DFT results

PBEsol on rescaled r2SCAN geometries run on TiSi2 in Fddd, free-standing 0.95 nm diameter [010] nanowire, with a the shortest axis and c the longest, 42 atoms per repeat, as Ti14Si28 (remark: not checked against measurements; partly reconstructed from the ideal cut) finished: excess energy over the bulk crystal (0 K) = 0.772 eV/atom, excess energy per nominal surface area (0 K) = 2.12 J/m²
DFT-r2SCAN run on TaN in P-6m2, free-standing 0.61 nm diameter [2-1-10] nanowire, 8 atoms per repeat, as Ta4N4 (remark: not checked against measurements; magnetic here, unlike the bulk, perhaps spuriously) finished: excess energy over the bulk crystal (0 K) = 1.397 eV/atom, excess energy per nominal surface area (0 K) = 3.17 J/m²